With PBEsol, we obtain for LaCePt2In6 (space group Amm2) (remark: doubtful: the cell and its end members may not have kept one structure) an energy of mixing from LaPtIn3 and CePtIn3 in the I4mm structure of -0.150 meV/atom.